Simulation summary

Measurements on TaC (Fm-3m) find a bulk modulus of 330 GPa (298 K, isothermal). cubic tantalum carbide was studied in r²SCAN, where its B_0 equals 341 GPa.
Within GGA-PBEsol, BaAlGeH (P3m1) (+1.5% [0001] uniaxial strain, lateral dimensions fixed) is found to have an effective mass of electrons of 0.25 m_e.
the Ca-Pd-Sn compound CaPdSn2 (Pnma) was studied in r²SCAN, where its formation enthalpy equals -0.64 eV/atom.
Within GGA-PBEsol, the Sc-Zr-V-Bi compound Sc3Zr3VBi2 (P-62m) is found to have an atomic volume of 22.1 Å³/atom.
Within EAM (force field), Fe3Pd3Pt2 (Pmmm) (remark: without LO-TO splitting) is found to have a maximum zone-center phonon frequency (no LO-TO splitting) of 244 cm⁻¹.
Bi10Te3 (R-3m) was studied in r²SCAN+D3(BJ), where its atomic volume equals 35.2 Å³/atom.
ruthenium nickel silicide (RuNi2Si2) (I4/mmm) was studied in SevenNet-0 (machine-learned potential), where its C11 equals 102.0 GPa, its C12 equals 323.2 GPa, its C13 equals 197.2 GPa, its C33 equals 289.6 GPa and its C44 equals -56.91 GPa.
calcium gold cadmium antimonide (Ca3Au2Cd2Sb4) (P-3m1) was studied in MACE-MPA-0 (machine-learned potential), where its formation enthalpy equals -0.65 eV/atom.
Within HSE, Fe-langasite Sr3Fe3Si2SbO14 (magnetic configuration: parallel) is found to have a calculated E_g of 3.65 eV.
Within HSE06+D3, C10H6S2 (P-1) is found to have a calculated minimum vertical band gap of 3.367 eV.
Within optPBE-vdW, the Fe-Ru-Ga compound FeRuGa (Amm2) is found to have a magnetic moment per atom of 0.43 μB per atom.
SrCu2O2 (I41/amd) (-1% biaxial strain in the (001) plane) was studied in rigid-ion Morse (force field) (remark: doubtful: it relaxed to a cell whose proportions differ from the given one's by over 8%), where its atomic volume equals 13.5 Å³/atom.
Re3ZrS4Te4 (R3m) was studied in GGA-PBEsol, where its atomic volume equals 22.4 Å³/atom.
Within PBEsol+D3, Au2N2C2SO (Pm) is found to have an effective mass of electrons of 0.89 m_e.
Within optPBE-vdW, InAs2Al2P5 (C222_1) (remark: doubtful: it includes the strain energy of another functional's geometry) is found to have a formation enthalpy of -0.13 eV/atom.
Within PET-OMAD-S (machine-learned potential), InGa4P2As3 (Imm2) is found to have a B_0 of 67 GPa.